Calculated properties

Formula  Symmetry  Case  Theory  Calculated energy band gap [eV]
LiCu2AgZrSe4  P-42m  -  r2SCAN  1.77
Ba2MgF6  -  slab model of the (100) surface, about 8 Å thick (on the ordered crystal's own axes)  LDA  6.63